First-principles data

- 3C-silicon carbide, Na at the C position, each chemical potential set to the energy per atom of the pure element: rev-vdW-DF2 with HSE06 band edges (remark: not converged with the cell's size; not checked against measurements) formation energy for EF in the middle of the band gap 7.74 eV, stable charge state q at midgap EF 2 e
- bare Ge(100) p(2×2) surface with tilted dimers, C atom (in C3H9Si; bonded to 3 H and Si; one of 3 alike) of the adsorbed product of the step SiMe3(NMe2) → SiMe3* + NMe2*, surface coverage 0.78 nm⁻²: r2SCAN on r2SCAN+rVV10 geometries (remark: the product may have lower forms) Bader effective charge of carbon in the ground state -0.65 e, Bader charge on C in the core-hole state, including the charge of the hole -1.40 e, adsorbate Bader electron gain in the core-hole state (overstates charge transfer) 0.31, range of initial-state C 1s core-level shifts among like atoms (max − min) 0.11 eV
- H atom adsorbed on Ir(111) at a Si precoverage of 7.8 nm⁻², slab cell with a surface area of 1.03 nm²: RPBE//rev-vdW-DF2 (remark: the same calculation in rev-vdW-DF2 missed its lab check on clean surfaces) formation energy E_f with respect to gaseous H2 -0.38 eV, E_ads − E_ads(clean surface), positive if weaker -0.01 eV
- porous methylated silica glass (SiCOH) containing two CH3 groups per three Si (modeled by Si27C18O45H54), reaction Si-CH3 + H2 → Si-H + CH4 of one molecule with one Si-CH3 bond, averaged over 3 representative bonds: rev-vdW-DF2 on r2SCAN+rVV10 geometries (remark: the same calculation in r2SCAN+rVV10 missed its lab check on reaction energies; the glass is a bond-switching model) overall reaction energy from the separated molecule and glass to the reacted glass and gaseous by-product (negative if exothermic) 0.00 eV
- silicon (Si), defect pair of substitutional B and substitutional Bi, charge 0, atom: Bi with 1 B at 2.40 Å and 3 Si at 2.64 Å, part of the defect: HSE06 ΔSCF on r2SCAN geometries (remark: such values missed their lab check, which had only other elements; one k-point can split like atoms by about 0.3 eV; the frozen core may make Bi's shifts too large) Bi 4f binding energy minus that of bismuth substituting for silicon in charge state +1 -0.40 eV
- *Al(N(CH3)2)3I → *Al(N(CH3)2)2I + *N(CH3)2 on Al3Ta(110) (Al-terminated): harmonic transition-state theory on r2SCAN+rVV10//rev-vdW-DF2 (remark: the same calculation in rev-vdW-DF2 missed its lab check on barriers; the barrier may be too low, as DFT didn't follow the whole path) log10 of the rate constant of the forward reaction in s⁻¹ at 200 °C 10.2, log10 of the rate constant of the forward reaction in s⁻¹ at 300 °C 10.7, log10 of the rate constant of the forward reaction in s⁻¹ at 400 °C 11.0, log10 of the reverse rate coefficient in s⁻¹ per surface site at 300 °C, for unit coverages of the reacting species -0.4
- β-Si3N4(0001) with 6.0 OH and 6.0 NH per nm², bis(2,4-dimethylpentadienyl)ruthenium adsorbed, 1.50 nm² cell, gas at 10 Pa: transition-state theory on ωB97M-V//r2SCAN+rVV10 (remark: not checked against measurements; the slab has a lower form) log10 of the fractional coverage of physisorbed or chemisorbed intact molecules in equilibrium with the gas at 250 °C, not counting reactions -5.2
- low-density amorphous InGaZnO4 (5.53 g/cm³), Zn atom (bonded to 4 O; 2.38 Å from the defect) at an O vacancy holding two H (charge +2; as one H on metal and a hydroxyl; the missing O was bonded to 1 In and 2 Ga; nearest metals Ga at 1.7 Å, In at 2.2 Å, Ga at 2.5 Å, Zn at 3.0 Å and Ga at 3.5 Å): LAK on r2SCAN geometries (remark: such values missed their lab check; a learned potential made the glass) ⁶⁷Zn NMR quadrupolar coupling parameter C_Q 30.2 MHz
- hydroxylated monoclinic HfO2(-111), with 2.3 terminal OH and 2.3 bridging OH per nm², N atom (bonded to 3 C, and to Hf of the surface) of intact adsorbed NEt3, coverage 0.76 per nm²: r2SCAN on r2SCAN+rVV10 geometries Bader effective charge of nitrogen in the ground state -1.10 e, Bader charge on N in the core-hole state, including the charge of the hole -1.12 e, adsorbate Bader electron gain in the core-hole state (overstates charge transfer) 0.15
- orthorhombic copper germanide, in the setting with a < b: r2SCAN (remark: not checked against measurements) percentage Cu s character of the projected density of states at the Fermi level 11 %, Cu p-state weight in the summed PDOS at EF 10 %, Cu d contribution to the projected density of states at the Fermi level 34 %, percentage Ge s character of the projected density of states at the Fermi level 5 %, Ge p-state weight in the summed PDOS at EF 40 %
- elementary step CHCHCCH* + * → CHCHCC* + H* on Ru(10-15): optB88-vdW//rev-vdW-DF2 (remark: the same calculation in rev-vdW-DF2 missed its lab check) activation energy from the adsorbed reactant 0.53 eV
- amorphous In-Ga-Zn oxide (In:Ga:Zn = 1:3:2), O atom (bonded to 1 In and 3 Zn at 2.02 to 2.10 Å), defect-free, quenched sample 4: LAK on r2SCAN geometries (remark: such values missed their lab check; a learned potential made the glass) C_Q(¹⁷O) -1.82 MHz
- benzaldehyde adsorbed on TiN(111), with a full layer of O in the places of the next N, and H on one O in three, coverage 1.08 per nm², intact: vdW-DF2 (remark: not checked against measurements; an idealized termination; a bond of the surface opens) energy of adsorption, negative when adsorption is favorable -1.23 eV
- adsorbed SiCl4 on clean anatase-TiO2(101), coverage 0.86 × 10¹⁴ cm⁻², molecular state: HSE06-D3//r2SCAN+rVV10 (remark: not checked against measurements; at best metastable, as a reacted form is lower in r2SCAN+rVV10) energy of adsorption, negative when adsorption is favorable -0.81 eV
- monoclinic gallium oxide, Tc at the Ga position, on Ga bonded to 6 O at 2.00 Å on average, magnetization 1 μB per cell at charge +3 and 2 μB per cell at charge +2, not the lowest-energy form at charge +3: r2SCAN (remark: one charge would lose its carrier to a band; the host also self-traps holes; such energies were too low in their lab check) vertical photoionization energy for hole emission from charge state +3 0.52 eV
- amorphous MoO3 surface bearing 4.1 OH groups per square nanometer, a model of the native oxide on Mo metal, reaction O-[C6H11]* + HfCl4 → O-HfCl3* + [C6H11]Cl at a full inhibitor layer of 3-hexyne (bound by hexyne + H* → C6H11*; 2.7 per nm²), less one molecule per cell,, in-plane cell area 1.46 nm²: r2SCAN+rVV10 (remark: not checked against measurements; a structure isn't fully relaxed; from a constrained structure, not a true saddle; one patch of a glass that a learned potential made) ETS relative to the separated reactants 0.87 eV, activation energy from the adsorbed state 1.97 eV
- a-Al2O3 (7.2 OH/nm²), reaction O-H* + GaCl3 → O-GaCl2* + HCl at a full inhibitor layer of (dimethylamino)trimethylsilane (bound by SiMe3(NMe2) + H* → SiC3H9* + C2H7N; 2.7 per nm²), in-plane cell area 1.11 nm²: rev-vdW-DF2//r2SCAN+rVV10 (remark: not checked against measurements; one patch of a glass that a learned potential made; the slab has a lower form) ETS relative to the separated reactants 0.14 eV, activation energy from the adsorbed state 1.19 eV, inhibitor-induced shift in transition-state energy (inhibited minus uninhibited surface, each at its best site) 0.80 eV, ΔEr for forming the adsorbed products from the non-interacting reactants -0.31 eV, overall energy change of reaction from isolated reactants to isolated products 0.00 eV
- polar orthorhombic (Pca21) ZrO2 with Ge on 9.38% of the cation sites, stress-free, one quasi-random Zr29Ge3O64 cell, uniform polarization reversal with the polar and spacer layers swapping roles: r2SCAN+rVV10 (remark: the polar phase is strongly distorted) volume per cation site (TS) 33.78 Å^3, calculated VBM–CBM gap (at the transition state) 4.56 eV
- aqueous complex formation ([Cu(H2O)6]^2+ + H2P2O7^2- = [Cu(H2P2O7)(H2O)5] + H2O), ligand, in any protonation state: pyrophosphate: r2SCAN-D4/SMD//B3LYP-D4 with no outer waters (remark: the same calculation in ωB97M-V/SMD missed its lab check; the method's mean absolute error on like measurements is 8.8 log units) base-10 logarithm of the binding constant K at 25 °C 13.9
- gaseous SO2, name: sulfur dioxide: binary-encounter-Bethe (BEB) theory on Hartree-Fock orbitals with an ωB97M-V threshold (remark: not checked against measurements) k_ion (Maxwellian electrons, kBT = 2 eV) 2.7e-17 m³/s, k_ion (Maxwellian electrons, kBT = 3 eV) 3.5e-16 m³/s, k_ion (Maxwellian electrons, kBT = 5 eV) 3.4e-15 m³/s, k_ion (Maxwellian electrons, kBT = 10 eV) 2.4e-14 m³/s
- dried amorphous SiO2, with strained, exposed Si and 1.4 free OH per nm², C atom (in C5H5Mg; bonded to H, 2 C and Mg; one of 5 alike) of reacted MgCp2 (split into C5H5Mg (on O) and C5H5 (on Si)), coverage 0.69 per nm²: r2SCAN+rVV10 (remark: one small patch, and a learned potential made the glass; the surface is metastable, as it has a lower form; other products may be lower) bonded C–H distance 1.08 Å, bonded C–C distance 1.42 Å, bonded C–Mg distance 2.31 Å, vertical position with respect to the top non-H surface atom prior to adsorption 2.8 Å
- Mo(110) with half a monolayer of O adsorbed at three-fold hollows in a (2×1) pattern, C atom (bonded to H and 2 N) of intact adsorbed imidazole, surface coverage 0.89 nm⁻²: r2SCAN ΔSCF on r2SCAN+rVV10 geometries (remark: not checked against measurements; at best metastable, as a reacted form is lower) core-level C 1s binding-energy shift (relative to C bonded to H and 2 N in gaseous imidazole, after adding the adsorbate-free surface's work function) -0.54 eV, initial-state part of the C 1s shift (relative to C bonded to H and 2 N in gaseous imidazole, after adding the adsorbate-free surface's work function) 2.67 eV, final-state (screening) part of the C 1s shift (relative to C bonded to H and 2 N in gaseous imidazole, after adding the adsorbate-free surface's work function) -3.21 eV
- wurtzite-type GaN substituted with zinc on 12.5% of the cation sites and compensating nitrogen vacancies on 4.17% of the nitrogen sites, fully relaxed Ga42Zn6N46 supercell, one special quasi-random structure: r2SCAN+rVV10 ECN of Ga 3.9, mean bond length of gallium atoms 1.940 Å, ECN of Zn 3.2, mean bond length of zinc atoms 1.958 Å, ECN of N 4.0, mean bond length of nitrogen atoms 1.942 Å
- dissociative ionization of gaseous CoOF2 into CoOF + F⁺ + 2 e⁻ by electron impact: CCSD(T)//ωB97X-D3(BJ) (remark: not checked against measurements; some of this molecule's thresholds have a large triples correction) thermochemical threshold Eth(0 K) 20.16 eV
- an O vacancy near the interface of SiO2 on Si0.75Ge0.25(001) strained to Si, 0.9 Å into the Si0.75Ge0.25 from interface 1, total charge 0, reaction: Si-Si + H2 → Si-H + H-Si: HSE06 (remark: one path at one site in one model; the reactants have a lower arrangement; not checked against measurements) relative energy of the initial state (zero: separated neutral site and H2 gas molecule) 0.18 eV
- erbium-doped Hf0.5Zr0.5O2 in the polar Pca2_1 phase, Er on 6.25% of cation sites with compensating V_O on 1.56% of O sites, (111) layer biaxially strained by -2%, one Hf15Zr15Er2O63 quasirandom cell, no configurational averaging: r2SCAN+rVV10 ECN of Er 6.4, mean bond length of erbium atoms 2.233 Å, ECN of Hf 6.7, mean bond length of hafnium atoms 2.117 Å, ECN of Zr 6.6, mean bond length of zirconium atoms 2.129 Å
- the gas-phase reaction Ge(OEt)4 + NH3 → Ge(NH2)(OEt)3 + EtOH: transition-state theory on ωB97M(2)//PBE0-D3(BJ) (remark: not checked against measurements; the barrier from the reactants' complex may be much higher) log10 of the pseudo-first-order rate coefficient (s⁻¹) at 200 °C under 100 Pa of the co-reactant -6.8, log10 of the pseudo-first-order rate coefficient (s⁻¹) at 300 °C under 100 Pa of the co-reactant -5.2, log10 of the pseudo-first-order rate coefficient (s⁻¹) at 400 °C under 100 Pa of the co-reactant -4.1
- InAl7N8 [Cm], Sn on In's site, an ordered alloy: DD-RSH-CAM (remark: a lower state may be missing; this method missed its lab check) trap level Et − Ev (+/-) 4.98 eV, trap depth Ec − Et (+/-) 0.24 eV
- dissociative ionization of gaseous SiH3(NCO) into SiH2(NCO) + H⁺ + 2 e⁻ by electron impact: CCSD(T)//ωB97X-D3(BJ) (remark: not checked against measurements) thermochemical threshold Eth(0 K) 17.53 eV
- alpha-quartz germanium dioxide [P3121], migration of the Li interstitial, path: the lowest for long-range travel along one line, charge +1: HSE06 (remark: not checked against measurements) minimum eigenvalue of ΔPij = Pij(saddle) − ⟨Pij(ground state)⟩, averaged over orientations, P being the elastic dipole tensor (positive for expansion) -0.8 eV, intermediate principal component of the activation elastic dipole, saddle point minus orientation-averaged ground state (positive if it expands the crystal) -0.7 eV, largest principal value of the saddle-point elastic dipole tensor relative to the orientationally averaged ground-state dipole tensor (positive for lattice expansion) 1.9 eV
- B-doped silica glass with B/Si = 4/15 (simulated as Si30B8O72), reaction Si-O + HF → Si-F + H-O of one molecule with one Si-O bond, one site chosen for a low-lying TS, d(Si–O) = 1.62 Å, ∠Si–O–Si = 130°, 4 O on the attacked Si, 2 Si on the leaving O: r2SCAN on r2SCAN+rVV10 geometries (remark: not checked against measurements; the glass is a bond-switching model) energy of the pre-reaction complex relative to the gas-phase molecule and the bare glass -0.35 eV
- Ti lattice-matched in-plane to an Al(111) substrate: r2SCAN+rVV10 (remark: this method missed its lab check on wetting) incremental formation energy per atom of layer 1 vs. unstrained bulk metal (negative values indicate wetting) 0.34 eV, ΔE per atom for adding monolayer 2 from unstrained bulk metal -0.03 eV, ΔE per atom for adding monolayer 3 from unstrained bulk metal 0.08 eV, Δγ for the first monolayer, bulk-metal reference 0.80 J/m², mean adatom binding energy in the first ML, gas-phase atom reference (positive = bound) 4.53 eV, overlayer-to-subsurface energy difference per atom, E_sub − E_surf, for the first ML capped by one substrate layer -0.85 eV